DFT results

DFT-LDA predicts that CsTlTe (11-20) (P3m1) (film 14.9 angstroms in thickness) (remark: doubtful: it includes the strain energy of another functional's geometry) has a surface energy σ of 0.21 J m⁻².
DFT-LDA predicts that the (010) surface of Li2ZrO3 (Cmmm) (19.0 Å film) (remark: doubtful: it includes the strain energy of another functional's geometry) has a surface energy σ of 0.69 J m⁻².
DFT-LDA predicts that Ag₂Cu₅ (11-20) (R-3m) (film 6.7 angstroms in thickness) (remark: doubtful: it includes the strain energy of another functional's geometry) has a surface energy σ of 1.55 J m⁻².
CHGNet 0.3.0 (machine-learned potential) gives CrTi₂Te₄ (110) (C2/m) (film 3.6 angstroms in thickness) (remark: doubtful) a surface energy σ of 0.38 J m⁻².
MS-PBEl gives RbNa₂SbO₄ (100) (I-42m) (film 11.9 angstroms in thickness) (remark: doubtful: it includes the strain energy of another functional's geometry) a surface energy σ of 0.42 J m⁻².
optB88-vdW gives SrAgCrTe₃ (001) (P2₁/m) (film 9.4 angstroms in thickness) (remark: doubtful: it includes the strain energy of another functional's geometry) a surface energy σ of 0.52 J m⁻².
r2SCAN meta-GGA gives the (110) surface of LuTaO4 (C2/m) (11.3 Å film) a surface energy σ of 0.79 J m⁻².
GGA-PBEsol predicts that Cr₂AlB₂ (100) (Cmmm) (film 8.7 angstroms in thickness) has a surface energy σ of 3.64 J m⁻².
vdW-DF predicts that CaIn₂ (11-20) (P6₃/mmc) (film 9.7 angstroms in thickness) (remark: doubtful: it includes the strain energy of another functional's geometry) has a surface energy σ of 0.67 J m⁻².
GAM gives a (001)-oriented surface of CdZrF₆ (cadmium hexafluorozirconate) (Fm-3m) (film 4.2 angstroms in thickness) (remark: doubtful: it includes the strain energy of another functional's geometry) a surface energy σ of 0.33 J m⁻².
HISS predicts that the (100) surface of BaCoTe2O8 (C2/m) (8.5 Å film) (remark: doubtful: it includes the strain energy of another functional's geometry) has a surface energy σ of 0.99 J m⁻².
DFT-LDA predicts that Sc₅RhAu₄ (110) (P4/mmm) (film 9.4 angstroms in thickness) (remark: doubtful: it includes the strain energy of another functional's geometry) has a surface energy σ of 1.56 J m⁻².